When Sb-doped diamond (Fd-3m) with [Sb] = 1.4×10²¹ cm⁻³ (0.781 at.% on C sites) (periodic neutral impurities, r2SCAN lattice of the undoped host, spin-orbit coupling neglected) is calculated with TASK on r²SCAN geometries (remark: not checked against measurements), the height of the Fermi level above the conduction band bottom for rigid-band doping of the pure crystal to the same free-electron density is 0.281 eV and the N(EF) of the undoped host with rigid bands filled to the same electron concentration is 7.6e+21 per eV per cm³.
When bulk GaP (F-43m) in which Te substitutes for 6.25% of the P (N_Te = 1.5×10²¹ cm⁻³) (periodic neutral impurities, r2SCAN lattice of the undoped host, spin-orbit coupling neglected) is calculated with HSE06 on r²SCAN geometries (remark: not checked against measurements), the height of the Fermi level above the conduction band bottom for rigid-band doping of the pure crystal to the same free-electron density is 0.336 eV and the N(EF) of the undoped host with rigid bands filled to the same electron concentration is 8.9e+21 per eV per cm³.
We ran HSE06 on r²SCAN geometries on F-doped MgZnO₂ (Pmc2₁), 3.12% F_O, 1.3×10²¹ cm⁻³ (ordered alloy, periodic array of neutral dopants, site beside 2 Mg and 2 Zn, at the undoped r2SCAN lattice, site symmetry m, no spin-orbit coupling) (remark: not checked against measurements; another form is close in energy, and other methods may prefer it) and found that its Fermi level relative to the conduction band minimum is 1.110 eV.
We ran HSE06 on r²SCAN geometries on Zn₂SnO₄ (P₄₁₂₂), with 6.25% of O replaced by Cl (3.1 × 10^21 cm^-3) (periodic array of neutral dopants, site beside 3 Zn and 1 Sn, at the undoped r2SCAN lattice, no spin-orbit coupling) (remark: not checked against measurements) and found that its Fermi level relative to the conduction band minimum is 1.973 eV.
When HfS₂ (P-3m1) with 5.56% Cl substitution for S (1.7×10²¹ cm⁻³) (layered crystal in bulk form, neutral dopant superlattice, r2SCAN+rVV10 cell parameters of the undoped host, SOC excluded) is calculated with TASK on r²SCAN+rVV10 geometries (remark: not checked against measurements), the height of the Fermi level above the conduction band bottom for rigid-band doping of the pure crystal to the same free-electron density is 0.189 eV and the N(EF) of the undoped host with rigid bands filled to the same electron concentration is 1.6e+22 per eV per cm³.
When chlorine-doped TiO₂ in the anatase (I41/amd) structure (Cl on 0.781% of O sites, 4.6×10²⁰ Cl atoms per cm³) (neutral dopant array, unrelaxed cell (undoped r2SCAN lattice), site symmetry m, SOC off) is calculated with LAK on r²SCAN geometries (remark: not checked against measurements; another form is close in energy, and other methods may prefer it), the EF − EC (undoped host with the same number of electrons in jellium) is 0.206 eV.
We ran HSE06 on r²SCAN geometries on ZnSe (F-43m) with Br on 6.25% of the Se sites (1.4×10²¹ cm⁻³) (periodic array of neutral dopants, at the undoped r2SCAN lattice, no spin-orbit coupling) (remark: not checked against measurements) and found that its height of the Fermi level above the conduction band bottom for rigid-band doping of the pure crystal to the same free-electron density is 1.405 eV and its N(EF) of the undoped host with rigid bands filled to the same electron concentration is 5.7e+21 per eV per cm³.
We ran TASK on r²SCAN geometries on Si-substituted GaAlAs₂ (P-4m2, 6.25% of Ga atoms replaced, dopant density 6.8×10²⁰ cm⁻³) (non-SOC calculation, ordered alloy host at its undoped r2SCAN lattice constants, periodic neutral impurity array) (remark: not checked against measurements; the sampled k-points may miss some valleys) and found that its Fermi level relative to the conduction band minimum is 0.451 eV.
When MgZnO2 (Pmc21) with Hf on 6.25% of the Mg sites (1.3×10²¹ cm⁻³) (ordered alloy, periodic array of neutral dopants, at the undoped r2SCAN lattice, no spin-orbit coupling) is calculated with LAK on r²SCAN geometries (remark: not checked against measurements), the EF − EC (undoped host with the same number of electrons in jellium) is 1.560 eV.
We ran LAK on r²SCAN geometries on R3m-structured InGaZnO₄ with 4.9×10²⁰ W atoms per cubic centimeter in place of 4% of its Ga atoms (Ga and Zn in separate layers, periodic neutral dopants, undoped r2SCAN lattice, site symmetry 3m, no SOC) (remark: not checked against measurements; another form is close in energy, and other methods may prefer it) and found that its EF − EC (undoped host with the same number of electrons in jellium) is 0.763 eV.
We ran TASK on r²SCAN geometries on Zn₂SnO₄ (P₄₁₂₂), with 12.5% of Sn replaced by Ta (1.5 × 10^21 cm^-3) (periodic neutral impurities, r2SCAN lattice of the undoped host, spin-orbit coupling neglected) (remark: not checked against measurements) and found that its EF − EC (undoped host with the same number of electrons in jellium) is 1.301 eV.
We ran r2SCAN on GaAlAs₂ (P-4m2) containing 1.4×10²¹ Si atoms/cm³ in place of 12.5% of the Ga atoms (non-SOC calculation, ordered alloy host at its undoped r2SCAN lattice constants, periodic neutral impurity array) (remark: not checked against measurements) and found that its height of the Fermi level above the conduction band bottom for rigid-band doping of the pure crystal to the same free-electron density is 0.552 eV and its N(EF) of the undoped host with rigid bands filled to the same electron concentration is 7.2e+21 per eV per cm³.
When cubic BN (F-43m) with a 3.12% S fraction on the N sublattice (2.7×10²¹ cm⁻³) (periodic neutral impurities, r2SCAN lattice of the undoped host, spin-orbit coupling neglected) is calculated with TASK on r²SCAN geometries (remark: not checked against measurements), the Fermi level relative to the conduction band minimum is 0.748 eV.
We ran LAK on r²SCAN geometries on 3C-SiC (F-43m) with Se on 1.56% of the C sites (7.6×10²⁰ cm⁻³) (periodic array of neutral dopants, at the undoped r2SCAN lattice, no spin-orbit coupling) (remark: not checked against measurements; the Fermi level is uncertain) and found that its Fermi level relative to the conduction band minimum is 0.486 eV.
We ran r2SCAN on rhombohedral InGaZnO₄ (R3m) with Te substituting for 11.1% of the In (1.4×10²¹ dopants per cm³) (crystalline, Ga and Zn in distinct layers, ordered neutral dopants, lattice constants fixed at pristine r2SCAN values, dopant site symmetry m, SOC neglected) (remark: not checked against measurements; another form is close in energy, and other methods may prefer it) and found that its height of the Fermi level above the conduction band bottom for rigid-band doping of the pure crystal to the same free-electron density is 1.338 eV and its N(EF) of the undoped host with rigid bands filled to the same electron concentration is 2.1e+21 per eV per cm³.
When GaN (P63mc) with Zr on 1.39% of the Ga sites (6.1×10²⁰ cm⁻³) (periodic array of neutral dopants, at the undoped r2SCAN lattice, no spin-orbit coupling) is calculated with r2SCAN (remark: not checked against measurements), the height of the Fermi level above the conduction band bottom for rigid-band doping of the pure crystal to the same free-electron density is 0.968 eV and the N(EF) of the undoped host with rigid bands filled to the same electron concentration is 1.3e+21 per eV per cm³.
When ZnTe:Cl (F-43m, N_Cl = 5.6×10²⁰ cm⁻³, 3.12% of Te sites) (ordered doping with neutral centers, lattice parameters constrained to undoped r2SCAN+rVV10 values, excluding spin-orbit coupling) is calculated with TASK on r²SCAN geometries (remark: not checked against measurements), the height of the Fermi level above the conduction band bottom for rigid-band doping of the pure crystal to the same free-electron density is 0.473 eV and the N(EF) of the undoped host with rigid bands filled to the same electron concentration is 3.8e+21 per eV per cm³.
We ran r2SCAN on Al-doped MgZnO₂ (Pmc2₁), 12.5% Al_Mg, 2.6×10²¹ cm⁻³ (non-SOC calculation, ordered alloy host at its undoped r2SCAN lattice constants, periodic neutral impurity array) (remark: not checked against measurements) and found that its Fermi level relative to the conduction band minimum is 1.561 eV.
We ran LAK on r²SCAN geometries on In₂O₃:Br (Ia-3, [Br] = 4.8×10²⁰ cm⁻³, 1.04% of O sites) (periodic neutral impurities, r2SCAN lattice of the undoped host, spin-orbit coupling neglected) (remark: not checked against measurements) and found that its Fermi level relative to the conduction band minimum is 0.810 eV.
When Hf-doped ZnO (P63mc, 6.25% of Zn sites substituted, 2.6×10²¹ cm⁻³) (neutral dopants in a periodic supercell, lattice constants fixed at the undoped r2SCAN values, 3m site symmetry, without SOC) is calculated with r2SCAN (remark: not checked against measurements; another form is close in energy, and other methods may prefer it; the Fermi level is uncertain), the Fermi level relative to the conduction band minimum is 2.224 eV.
We ran LAK on r²SCAN geometries on ZnO:P (P6₃mc) with [P] = 5.9×10²⁰ cm⁻³ (1.39% of Zn sites) (neutral dopants in a periodic supercell, lattice constants fixed at the undoped r2SCAN values, 3m site symmetry, without SOC) (remark: not checked against measurements) and found that its EF − EC (undoped host with the same number of electrons in jellium) is 1.442 eV.
We ran LAK on r²SCAN geometries on InAlP₂(P-4m2):Te_P 1.56%, 3.4×10²⁰ cm⁻³ (non-SOC calculation, ordered alloy host at its undoped r2SCAN lattice constants, periodic neutral impurity array) (remark: not checked against measurements; the sampled k-points may miss some valleys) and found that its EF − EC (undoped host with the same number of electrons in jellium) is 0.171 eV.